DFT results

| formula | method | remark | formation energy when neutral (Mo-rich, with Br from solid Br) [eV] | formation energy when neutral (Se-rich, with Br from solid Br) [eV] |
|---|---|---|---|---|
| Br on Se's site in free-standing monolayer 2H-MoSe2 | rev-vdW-DF2 | a lower bound, as the guest's own compounds aren't counted; not checked against measurements | 0.52 | 1.44 |